[ωB97M-V//ωB97X-D3(BJ)] Ga(CF3)2 + CF3 dissociation channel of the isolated Ga(CF3)3 molecule (remark: not checked against measurements): 0 K bond dissociation energy = 2.99 eV
[rev-vdW-DF2//r²SCAN+rVV10] (01-12) GaF3 at the fivefold site, reaction Ga(NMe2)2* + F* + HNMe2(g) → Ga(NMe2)3* + HF(g) at a top Ga atom (originally bonded to 5 F), 2.01 nm² slab cell (remark: not checked against measurements; a state may be metastable): energy change on ligand uptake = 0.24 eV
[DFT (PBEsol)] CoSi2, (110) surface, fluorite structure, unreconstructed, terrace ending in a whole Si-Co-Si layer, vicinal to (111), third lowest-energy edge termination in PBEsol at midway chemical potentials, whose least coordinated atom is Co with 4 neighbours, with 1 fewer Si atom per period than the crystal and its terraces would have (remark: not checked against measurements): E_surf (chemical potentials midway between the pure elements' limits) = 2.83 J m⁻²
[transition-state theory on optB88-vdW//r²SCAN+rVV10] a-Al2O3 slab with 7.2 surface OH per nm², reaction [C2H3O2]* + AlMe3 → Me* + [C2H3O2]AlMe2* (AlMe3 = trimethylaluminium) at a full inhibitor layer of acetic acid (bound by AcOH + OH* → C2H3O2* + H2O; 5.4 per nm²), cell footprint 1.11 nm², gas pressure set to 10 Pa (remark: not checked against measurements; from a constrained structure, not a true saddle; one patch of a glass that a learned potential made; the reference layer relaxed to a lower form; the slab has a lower form; with estimated vibrations): decadic logarithm of the rate coefficient in s⁻¹ for reaction out of the adsorbed state at 250 °C = -7.5
[RPBE on rescaled PBEsol geometries] Ag (Fm-3m), (110) surface, unreconstructed (remark: not checked against measurements): E_surf = 0.66 J m⁻² [measured: Ag (Fm-3m): mean surface energy 1.14 J/m² (crystal-vapour)]
[HSE06 on r²SCAN+rVV10 geometries] 180° domain wall on the (110) plane in tetragonal PbTiO3, at +1% biaxial strain perpendicular to the polar axis (remark: not checked against measurements): E_DW = 172.8 mJ/m²
[r²SCAN+rVV10] TiI4 adsorbed on hydroxylated m-HfO2(-111), 2.3 terminal + 2.3 bridging OH nm⁻², associative (non-dissociative) adsorption at 0.76 nm⁻² (remark: a bond of the surface opens): net Bader charge of the adsorbate = -0.21 e, vacuum level shift upon adsorption = 0.41 eV
[G0W0 from r²SCAN + r²SCAN+rVV10 relaxation energies] 2H-molybdenum diselenide (#194), ruthenium atom occupying a molybdenum lattice site (Ru(Mo)) (remark: less sure for a partly filled d or f shell; a charge may not be stable; not converged with the cell's size; not checked against measurements): E(2+/+) - E_VBM = 0.05 eV
[LAK on r²SCAN geometries] InGaZnO4 in a low-density amorphous state at 5.24 g/cm³, Ga atom (neighbours O at 1.84, 1.85, 1.89 and 2.03 Å; nearest metal In at 3.02 Å; 1.76 Å from the defect) at an O vacancy (charge +1; the missing O was bonded to 2 Ga and 1 Zn; nearest metals Ga at 1.8 Å, Ga at 1.8 Å, Zn at 2.2 Å, Ga at 3.2 Å and In at 3.4 Å) (remark: a learned potential made the glass; this form is never the stable one in HSE06): s-projected atomic spin population (PAW sphere) = 0.027 electrons, p spin population ρ_p inside the atom's PAW sphere = 0.036 electrons, local d spin magnetization in the PAW sphere = 0.011 electrons
[transition-state theory on r²SCAN+rVV10] bare tungsten(110), trichloro(cyclopentadienyl)hafnium adsorbed, cell footprint 1.13 nm², gas pressure set to 10 Pa (remark: the adsorbed molecule has a nearly broken bond): log10 of the equilibrium fractional coverage by the intact molecule at 250 °C, ignoring reactions = 0.0
[scalar-relativistic Hartree-Fock] an isolated pair of neutral Ag and Ba atoms, lowest electronic state found, head-on collision, by centre-of-mass energy (remark: not checked against measurements): classical turning point at 1 eV = 2.506 Å, classical turning point at 3 eV = 2.223 Å, classical turning point at 10 eV = 1.855 Å, classical turning point at 30 eV = 1.545 Å, classical turning point at 100 eV = 1.242 Å, classical turning point at 300 eV = 0.994 Å
[DFT (r2SCAN)] orthorhombic Ca3Tl5 (#63), r2SCAN-relaxed structure, b < a < c: G/A (ballistic) across (111) = 0.285 ×10¹⁵ S/m²